Within r2SCAN, Nb2CuSi2 [Immm] is found to have a resistivity at 300 K of a square wire 8 nm wide in r2SCAN, with any correction for spin-orbit coupling of 32.0 μΩ cm, a Drude lifetime of the electrons at 300 K in r2SCAN, with any correction for spin-orbit coupling of 11.4 fs, a phonon-limited resistivity at 77 K by Ziman's formula in r2SCAN, with any correction for spin-orbit coupling of 2.87 μΩ cm, a plasma energy in r2SCAN, with any correction for spin-orbit coupling of 4.28 eV, a rise of the phonon-limited resistivity with temperature at 300 K in r2SCAN, with any correction for spin-orbit coupling of 0.385 % per K and a ratio of the highest to the lowest resistivity by direction of 1.57.
SrGe2 [P-3m1] was studied in r2SCAN, where its resistivity at 300 K of a square wire 8 nm wide in r2SCAN, with any correction for spin-orbit coupling equals 143.4 μΩ cm, its Drude lifetime of the electrons at 300 K in r2SCAN, with any correction for spin-orbit coupling equals 35.0 fs, its phonon-limited resistivity at 77 K by Ziman's formula in r2SCAN, with any correction for spin-orbit coupling equals 9.45 μΩ cm, its plasma energy in r2SCAN, with any correction for spin-orbit coupling equals 1.58 eV, its rise of the phonon-limited resistivity with temperature at 300 K in r2SCAN, with any correction for spin-orbit coupling equals 0.358 % per K and its ratio of the highest to the lowest resistivity by direction in r2SCAN, with any correction for spin-orbit coupling equals 2.73.
Ti3VC3N [R3m] (spin-orbit: if heavy) was studied in r2SCAN, where its resistivity at 300 K of a square wire 8 nm wide in r2SCAN, with any correction for spin-orbit coupling equals 49.6 μΩ cm.
DyP [Fm-3m] was studied in r2SCAN, where its resistivity at 300 K of a square wire 8 nm wide in r2SCAN, with any correction for spin-orbit coupling equals 105.7 μΩ cm, its Drude lifetime of the electrons at 300 K in r2SCAN, with any correction for spin-orbit coupling equals 40.4 fs, its phonon-limited resistivity at 77 K by Ziman's formula equals 2.45 μΩ cm, its plasma energy in r2SCAN, with any correction for spin-orbit coupling equals 2.01 eV, its rise of the phonon-limited resistivity with temperature at 300 K in r2SCAN, with any correction for spin-orbit coupling equals 0.403 % per K and its ratio of the highest to the lowest resistivity by direction in r2SCAN, with any correction for spin-orbit coupling equals 1.00.
Within r2SCAN, CrB-type ScSi [Cmcm] is found to have a resistivity at 300 K of a square wire 8 nm wide in r2SCAN, with any correction for spin-orbit coupling of 13.5 μΩ cm, a Drude lifetime of the electrons at 300 K in r2SCAN, with any correction for spin-orbit coupling of 17.2 fs, a phonon-limited resistivity at 77 K by Ziman's formula in r2SCAN, with any correction for spin-orbit coupling of 1.43 μΩ cm, a plasma energy in r2SCAN, with any correction for spin-orbit coupling of 4.01 eV, a rise of the phonon-limited resistivity with temperature at 300 K in r2SCAN, with any correction for spin-orbit coupling of 0.411 % per K and a ratio of the highest to the lowest resistivity by direction in r2SCAN, with any correction for spin-orbit coupling of 5.42.
Zr4Zn2O [C2/m] was studied in r2SCAN, where its resistivity at 300 K of a square wire 8 nm wide in r2SCAN, with any correction for spin-orbit coupling equals 54.6 μΩ cm, its Drude lifetime of the electrons at 300 K in r2SCAN, with any correction for spin-orbit coupling equals 4.4 fs, its phonon-limited resistivity at 77 K by Ziman's formula in r2SCAN, with any correction for spin-orbit coupling equals 14.38 μΩ cm, its plasma energy in r2SCAN, with any correction for spin-orbit coupling equals 3.64 eV, its rise of the phonon-limited resistivity with temperature at 300 K in r2SCAN, with any correction for spin-orbit coupling equals 0.360 % per K and its ratio of the highest to the lowest resistivity by direction in r2SCAN, with any correction for spin-orbit coupling equals 3.26.
Sc2Zr3N4 [C2/m] (spin-orbit: if heavy) was studied in r2SCAN, where its resistivity at 300 K of a square wire 8 nm wide in r2SCAN, with any correction for spin-orbit coupling equals 39.8 μΩ cm.
Within r2SCAN, Sc5N4 [C2/m] (spin-orbit: if heavy) is found to have a resistivity at 300 K of a square wire 8 nm wide in r2SCAN, with any correction for spin-orbit coupling of 30.8 μΩ cm.
YZr4Ru5 [P4/mmm] was studied in r2SCAN, where its resistivity at 300 K of a square wire 8 nm wide in r2SCAN, with any correction for spin-orbit coupling equals 25.4 μΩ cm, its Drude lifetime of the electrons at 300 K in r2SCAN, with any correction for spin-orbit coupling equals 40.5 fs, its phonon-limited resistivity at 77 K by Ziman's formula in r2SCAN, with any correction for spin-orbit coupling equals 0.86 μΩ cm, its plasma energy in r2SCAN, with any correction for spin-orbit coupling equals 4.45 eV, its rise of the phonon-limited resistivity with temperature at 300 K in r2SCAN, with any correction for spin-orbit coupling equals 0.366 % per K and its ratio of the highest to the lowest resistivity by direction in r2SCAN, with any correction for spin-orbit coupling equals 1.27.
Within r2SCAN, B2 RhAl [Pm-3m] is found to have a resistivity at 300 K of a square wire 8 nm wide in r2SCAN, with any correction for spin-orbit coupling of 35.8 μΩ cm, a Drude lifetime of the electrons at 300 K of 46.8 fs, a phonon-limited resistivity at 77 K by Ziman's formula in r2SCAN, with any correction for spin-orbit coupling of 0.48 μΩ cm, a plasma energy in r2SCAN of 4.97 eV, a rise of the phonon-limited resistivity with temperature at 300 K in r2SCAN, with any correction for spin-orbit coupling of 0.391 % per K and a ratio of the highest to the lowest resistivity by direction in r2SCAN, with any correction for spin-orbit coupling of 1.00.
Ti4MoN4 [I4/m] was studied in r2SCAN, where its resistivity at 300 K of a square wire 8 nm wide in r2SCAN, with any correction for spin-orbit coupling equals 38.8 μΩ cm, its Drude lifetime of the electrons at 300 K in r2SCAN, with any correction for spin-orbit coupling equals 11.5 fs, its phonon-limited resistivity at 77 K by Ziman's formula in r2SCAN, with any correction for spin-orbit coupling equals 2.49 μΩ cm, its plasma energy in r2SCAN, with any correction for spin-orbit coupling equals 3.66 eV, its rise of the phonon-limited resistivity with temperature at 300 K in r2SCAN, with any correction for spin-orbit coupling equals 0.443 % per K and its ratio of the highest to the lowest resistivity by direction equals 2.73.
La5Ni6In11 [Cmmm] was studied in r2SCAN, where its resistivity at 300 K of a square wire 8 nm wide in r2SCAN, with any correction for spin-orbit coupling equals 39.3 μΩ cm, its Drude lifetime of the electrons at 300 K equals 21.1 fs, its phonon-limited resistivity at 77 K by Ziman's formula in r2SCAN, with any correction for spin-orbit coupling equals 11.18 μΩ cm, its plasma energy in r2SCAN equals 2.02 eV, its rise of the phonon-limited resistivity with temperature at 300 K in r2SCAN, with any correction for spin-orbit coupling equals 0.348 % per K and its ratio of the highest to the lowest resistivity by direction in r2SCAN, with any correction for spin-orbit coupling equals 5.99.
Within r2SCAN, Mo2C [P-31m] is found to have a resistivity at 300 K of a square wire 8 nm wide in r2SCAN, with any correction for spin-orbit coupling of 58.9 μΩ cm, a Drude lifetime of the electrons at 300 K in r2SCAN, with any correction for spin-orbit coupling of 4.6 fs, a phonon-limited resistivity at 77 K by Ziman's formula in r2SCAN, with any correction for spin-orbit coupling of 6.62 μΩ cm, a plasma energy in r2SCAN, with any correction for spin-orbit coupling of 4.69 eV, a rise of the phonon-limited resistivity with temperature at 300 K in r2SCAN, with any correction for spin-orbit coupling of 0.391 % per K and a ratio of the highest to the lowest resistivity by direction in r2SCAN, with any correction for spin-orbit coupling of 1.03.
Zr2TiN [Immm] was studied in r2SCAN, where its resistivity at 300 K of a square wire 8 nm wide in r2SCAN, with any correction for spin-orbit coupling equals 29.4 μΩ cm, its Drude lifetime of the electrons at 300 K in r2SCAN, with any correction for spin-orbit coupling equals 11.2 fs, its phonon-limited resistivity at 77 K by Ziman's formula in r2SCAN, with any correction for spin-orbit coupling equals 4.41 μΩ cm, its plasma energy in r2SCAN, with any correction for spin-orbit coupling equals 3.52 eV, its rise of the phonon-limited resistivity with temperature at 300 K in r2SCAN, with any correction for spin-orbit coupling equals 0.387 % per K and its ratio of the highest to the lowest resistivity by direction in r2SCAN, with any correction for spin-orbit coupling equals 2.52.
Sc5Se4S [R-3m] (spin-orbit: if heavy) was studied in r2SCAN, where its resistivity at 300 K of a square wire 8 nm wide in r2SCAN, with any correction for spin-orbit coupling equals 70.1 μΩ cm.
ScZrAs2 [R-3m] (spin-orbit: if heavy) was studied in r2SCAN, where its resistivity at 300 K of a square wire 8 nm wide in r2SCAN, with any correction for spin-orbit coupling equals 41.4 μΩ cm.
Ba3Pd4As4 [Pmmm] was studied in r2SCAN, where its resistivity at 300 K of a square wire 8 nm wide in r2SCAN, with any correction for spin-orbit coupling equals 51.7 μΩ cm, its Drude lifetime of the electrons at 300 K in r2SCAN, with any correction for spin-orbit coupling equals 10.7 fs, its phonon-limited resistivity at 77 K by Ziman's formula in r2SCAN, with any correction for spin-orbit coupling equals 8.78 μΩ cm, its plasma energy in r2SCAN, with any correction for spin-orbit coupling equals 3.12 eV, its rise of the phonon-limited resistivity with temperature at 300 K in r2SCAN, with any correction for spin-orbit coupling equals 0.351 % per K and its ratio of the highest to the lowest resistivity by direction in r2SCAN, with any correction for spin-orbit coupling equals 1.96.
Ti6C2N [P42/mnm] was studied in r2SCAN, where its resistivity at 300 K of a square wire 8 nm wide in r2SCAN, with any correction for spin-orbit coupling equals 31.1 μΩ cm, its Drude lifetime of the electrons at 300 K in r2SCAN, with any correction for spin-orbit coupling equals 12.6 fs, its phonon-limited resistivity at 77 K by Ziman's formula in r2SCAN, with any correction for spin-orbit coupling equals 1.98 μΩ cm, its plasma energy in r2SCAN, with any correction for spin-orbit coupling equals 3.75 eV, its rise of the phonon-limited resistivity with temperature at 300 K equals 0.439 % per K and its ratio of the highest to the lowest resistivity by direction in r2SCAN, with any correction for spin-orbit coupling equals 1.52.
Zr2Nb2C3 [C2/m] was studied in r2SCAN, where its resistivity at 300 K of a square wire 8 nm wide in r2SCAN, with any correction for spin-orbit coupling equals 28.3 μΩ cm, its Drude lifetime of the electrons at 300 K in r2SCAN, with any correction for spin-orbit coupling equals 16.5 fs, its phonon-limited resistivity at 77 K by Ziman's formula in r2SCAN, with any correction for spin-orbit coupling equals 1.67 μΩ cm, its plasma energy in r2SCAN, with any correction for spin-orbit coupling equals 3.81 eV, its rise of the phonon-limited resistivity with temperature at 300 K equals 0.458 % per K and its ratio of the highest to the lowest resistivity by direction in r2SCAN, with any correction for spin-orbit coupling equals 2.31.
Within r2SCAN, Ti3GeN [Cmcm] is found to have a resistivity at 300 K of a square wire 8 nm wide in r2SCAN, with any correction for spin-orbit coupling of 22.9 μΩ cm, a Drude lifetime of the electrons at 300 K in r2SCAN, with any correction for spin-orbit coupling of 15.1 fs, a phonon-limited resistivity at 77 K by Ziman's formula in r2SCAN, with any correction for spin-orbit coupling of 2.59 μΩ cm, a plasma energy in r2SCAN, with any correction for spin-orbit coupling of 3.26 eV, a rise of the phonon-limited resistivity with temperature at 300 K in r2SCAN, with any correction for spin-orbit coupling of 0.415 % per K and a ratio of the highest to the lowest resistivity by direction of 4.24.
Within r2SCAN, LaNi2Rh3 [P6/mmm] is found to have a resistivity at 300 K of a square wire 8 nm wide in r2SCAN, with any correction for spin-orbit coupling of 32.9 μΩ cm, a Drude lifetime of the electrons at 300 K of 8.6 fs, a phonon-limited resistivity at 77 K by Ziman's formula in r2SCAN, with any correction for spin-orbit coupling of 4.43 μΩ cm, a plasma energy in r2SCAN of 4.77 eV, a rise of the phonon-limited resistivity with temperature at 300 K in r2SCAN, with any correction for spin-orbit coupling of 0.356 % per K and a ratio of the highest to the lowest resistivity by direction in r2SCAN, with any correction for spin-orbit coupling of 1.05.
Within r2SCAN, beta1-Cu3Al [Fm-3m] is found to have a resistivity at 300 K of a square wire 8 nm wide in r2SCAN, with any correction for spin-orbit coupling of 11.8 μΩ cm, a Drude lifetime of the electrons at 300 K in r2SCAN, with any correction for spin-orbit coupling of 12.9 fs, a phonon-limited resistivity at 77 K by Ziman's formula of 0.81 μΩ cm, a plasma energy in r2SCAN, with any correction for spin-orbit coupling of 9.26 eV, a rise of the phonon-limited resistivity with temperature at 300 K in r2SCAN, with any correction for spin-orbit coupling of 0.357 % per K and a ratio of the highest to the lowest resistivity by direction in r2SCAN, with any correction for spin-orbit coupling of 1.00.
Ba2Cu6P5 [I4/mmm] was studied in r2SCAN, where its resistivity at 300 K of a square wire 8 nm wide in r2SCAN, with any correction for spin-orbit coupling equals 32.2 μΩ cm, its Drude lifetime of the electrons at 300 K in r2SCAN, with any correction for spin-orbit coupling equals 10.5 fs, its phonon-limited resistivity at 77 K by Ziman's formula in r2SCAN, with any correction for spin-orbit coupling equals 4.27 μΩ cm, its plasma energy in r2SCAN, with any correction for spin-orbit coupling equals 4.13 eV, its rise of the phonon-limited resistivity with temperature at 300 K in r2SCAN, with any correction for spin-orbit coupling equals 0.369 % per K and its ratio of the highest to the lowest resistivity by direction in r2SCAN, with any correction for spin-orbit coupling equals 4.70.
Within r2SCAN, ScNi4As2 [P42/mnm] is found to have a resistivity at 300 K of a square wire 8 nm wide in r2SCAN, with any correction for spin-orbit coupling of 29.2 μΩ cm, a Drude lifetime of the electrons at 300 K of 15.85 fs, a phonon-limited resistivity at 77 K by Ziman's formula in r2SCAN, with any correction for spin-orbit coupling of 5.29 μΩ cm, a plasma energy in r2SCAN of 2.94 eV, a rise of the phonon-limited resistivity with temperature at 300 K in r2SCAN, with any correction for spin-orbit coupling of 0.365 % per K and a ratio of the highest to the lowest resistivity by direction in r2SCAN, with any correction for spin-orbit coupling of 2.51.
Ti2GeN [P63/mmc] was studied in r2SCAN, where its resistivity at 300 K of a square wire 8 nm wide in r2SCAN, with any correction for spin-orbit coupling equals 22.8 μΩ cm, its Drude lifetime of the electrons at 300 K in r2SCAN, with any correction for spin-orbit coupling equals 9.4 fs, its phonon-limited resistivity at 77 K by Ziman's formula equals 1.99 μΩ cm, its plasma energy in r2SCAN, with any correction for spin-orbit coupling equals 5.20 eV, its rise of the phonon-limited resistivity with temperature at 300 K in r2SCAN, with any correction for spin-orbit coupling equals 0.417 % per K and its ratio of the highest to the lowest resistivity by direction in r2SCAN, with any correction for spin-orbit coupling equals 2.72.
Within r2SCAN, Ti6ON2 [P-31m] is found to have a resistivity at 300 K of a square wire 8 nm wide in r2SCAN, with any correction for spin-orbit coupling of 45.3 μΩ cm, a Drude lifetime of the electrons at 300 K of 10.46 fs, a phonon-limited resistivity at 77 K by Ziman's formula in r2SCAN, with any correction for spin-orbit coupling of 3.39 μΩ cm, a plasma energy in r2SCAN of 3.05 eV, a rise of the phonon-limited resistivity with temperature at 300 K in r2SCAN, with any correction for spin-orbit coupling of 0.438 % per K and a ratio of the highest to the lowest resistivity by direction in r2SCAN, with any correction for spin-orbit coupling of 1.78.
Ti3GeN2 [P63/mmc] was studied in r2SCAN, where its resistivity at 300 K of a square wire 8 nm wide in r2SCAN, with any correction for spin-orbit coupling equals 55.1 μΩ cm, its Drude lifetime of the electrons at 300 K equals 8.79 fs, its phonon-limited resistivity at 77 K by Ziman's formula in r2SCAN, with any correction for spin-orbit coupling equals 3.46 μΩ cm, its plasma energy in r2SCAN equals 3.62 eV, its rise of the phonon-limited resistivity with temperature at 300 K in r2SCAN, with any correction for spin-orbit coupling equals 0.437 % per K and its ratio of the highest to the lowest resistivity by direction in r2SCAN, with any correction for spin-orbit coupling equals 1.18.
Within r2SCAN, Sc5GeSe5 [C2/m] is found to have a resistivity at 300 K of a square wire 8 nm wide in r2SCAN, with any correction for spin-orbit coupling of 46.5 μΩ cm, a Drude lifetime of the electrons at 300 K in r2SCAN, with any correction for spin-orbit coupling of 21.7 fs, a phonon-limited resistivity at 77 K by Ziman's formula in r2SCAN, with any correction for spin-orbit coupling of 3.25 μΩ cm, a plasma energy in r2SCAN, with any correction for spin-orbit coupling of 2.82 eV, a rise of the phonon-limited resistivity with temperature at 300 K in r2SCAN, with any correction for spin-orbit coupling of 0.382 % per K and a ratio of the highest to the lowest resistivity by direction of 1.27.
Within r2SCAN, TiV3Zn2C2 [P3m1] is found to have a resistivity at 300 K of a square wire 8 nm wide in r2SCAN, with any correction for spin-orbit coupling of 84.0 μΩ cm, a Drude lifetime of the electrons at 300 K in r2SCAN, with any correction for spin-orbit coupling of 9.4 fs, a phonon-limited resistivity at 77 K by Ziman's formula in r2SCAN, with any correction for spin-orbit coupling of 13.12 μΩ cm, a plasma energy in r2SCAN, with any correction for spin-orbit coupling of 2.48 eV, a rise of the phonon-limited resistivity with temperature at 300 K of 0.376 % per K and a ratio of the highest to the lowest resistivity by direction in r2SCAN, with any correction for spin-orbit coupling of 2.17.
Within r2SCAN, La2Pd3Si [R-3m] (spin-orbit: if heavy) is found to have a resistivity at 300 K of a square wire 8 nm wide in r2SCAN, with any correction for spin-orbit coupling of 46.8 μΩ cm.
Within r2SCAN, RhCuGa2 [Cmme] is found to have a resistivity at 300 K of a square wire 8 nm wide in r2SCAN, with any correction for spin-orbit coupling of 61.6 μΩ cm, a Drude lifetime of the electrons at 300 K of 38.08 fs, a phonon-limited resistivity at 77 K by Ziman's formula in r2SCAN, with any correction for spin-orbit coupling of 3.79 μΩ cm, a plasma energy in r2SCAN of 2.27 eV, a rise of the phonon-limited resistivity with temperature at 300 K in r2SCAN, with any correction for spin-orbit coupling of 0.363 % per K and a ratio of the highest to the lowest resistivity by direction in r2SCAN, with any correction for spin-orbit coupling of 1.57.
Nb3GeC [Cmcm] was studied in r2SCAN, where its resistivity at 300 K of a square wire 8 nm wide in r2SCAN, with any correction for spin-orbit coupling equals 36.9 μΩ cm, its Drude lifetime of the electrons at 300 K in r2SCAN, with any correction for spin-orbit coupling equals 8.4 fs, its phonon-limited resistivity at 77 K by Ziman's formula in r2SCAN, with any correction for spin-orbit coupling equals 5.46 μΩ cm, its plasma energy in r2SCAN, with any correction for spin-orbit coupling equals 3.52 eV, its rise of the phonon-limited resistivity with temperature at 300 K in r2SCAN, with any correction for spin-orbit coupling equals 0.398 % per K and its ratio of the highest to the lowest resistivity by direction equals 2.58.